{"formula": "the intermediate in the aqueous cleavage of the Si-O bond of Si(OH)3-OSiH3 (a cluster model of SiO2) by water", "case": "no further explicit waters, etchant at 1 mol/L, associative path; at this point: adduct", "xc": "B3LYP-D4/C-PCM", "Si–O distance to the leaving group [Å]": 1.718}
{"formula": "bare amorphous InGaZnO4", "case": "etch step HCl(g) → Cl (on 2 Zn) + H (on 1 O) (HCl splitting its H-Cl bond, starting over In and O), 1.16 nm² cell", "xc": "ωB97M-V//r2SCAN+rVV10", "remark": "not checked against measurements; one patch of a glass that a learned potential made", "reaction energy with the separated reactants as the zero of energy [eV]": -2.66}
{"formula": "gas-phase reaction CH3CH2CH3 → CH3CHCH3 + H", "xc": "ωB97M-V//PBE0-D3(BJ)", "remark": "not checked against measurements", "reaction enthalpy at 298 K [kJ mol⁻¹]": 408.3}
{"formula": "bare Cu(111) surface", "case": "reaction [Cl]* + Hf(NMe2)4 → NMe2* + [Cl]Hf(NMe2)3 (Hf(NMe2)4 = tetrakis(dimethylamido)hafnium) at a full inhibitor layer of trichloro(propyl)silane (bound by Si(nPr)Cl3 → SiC3H7Cl2* + Cl*; 2.0 per nm²), A = 1.48 nm² per cell", "xc": "optB88-vdW//r2SCAN+rVV10", "remark": "not checked against measurements; the separated products may be too high", "reaction energy including product desorption, relative to the separated reactants [eV]": -0.22}
{"formula": "p(2×2)-O/Ir(111) (0.25 ML, fcc hollow)", "case": "C atom (in C4H10Al; bonded to 2 H, C and Al) of reacted AlEt3 (split into C4H10Al (on Ir and O) and C2H5 (on O)), coverage 0.98 × 10¹⁴ cm⁻²", "xc": "RPBE ΔSCF on r2SCAN+rVV10 geometries", "remark": "not checked against measurements; other products may be lower", "core-level C 1s binding-energy shift (relative to C bonded to 2 H, C and Al in gaseous AlEt3, after adding the adsorbate-free surface's work function) [eV]": -0.67}
{"formula": "bare Si(001)-2×1 surface", "case": "reaction Si3H8(g) → Si3H7* + H* (dissociative adsorption) at the two atoms of one dimer (bare Si and bare Si), A = 2.36 nm² per surface cell", "xc": "transition-state theory on r2SCAN+rVV10", "remark": "this method missed its lab check on barriers; a lower path may exist", "log10 r (r in s⁻¹ per free site), from the gas phase at 1 Torr and 400 °C": 3.8, "log10 r (r in s⁻¹ per free site), from the gas phase at 1 Torr and 600 °C": 2.9, "log10 r (r in s⁻¹ per free site), from the gas phase at 1 Torr and 800 °C": 2.4, "log10 r (r in s⁻¹ per free site), from the gas phase at 1 Torr and 1000 °C": 2.1, "log10(k/s⁻¹) from the adsorbed state at 400 °C": 10.4, "log10(k/s⁻¹) from the adsorbed state at 600 °C": 10.7}
{"formula": "isolated neutral Y–Ag atom pair", "case": "lowest electronic state found, relative to the separated-atom limit", "xc": "scalar-relativistic PBE0", "remark": "not checked against measurements", "interatomic potential at 1.3 Å [eV]": 52.91, "interatomic potential at 1.4 Å [eV]": 34.65, "interatomic potential at 1.5 Å [eV]": 22.74, "interatomic potential at 1.6 Å [eV]": 14.87, "interatomic potential at 1.8 Å [eV]": 6.183, "interatomic potential at 2 Å [eV]": 2.095}
{"formula": "V_O in a-In-Ga-Zn-O (In:Ga:Zn = 2:1:1)", "case": "structure 5, 171 atoms per cell", "xc": "r²SCAN", "remark": "a learned potential made the glass; not checked against measurements; the RPA puts such levels lower in energy; corrected for the glass's own relaxation", "defect level +2/0 below E_C (positive = below the CBM), with each charge state at its minimum-energy site [eV]": -0.10}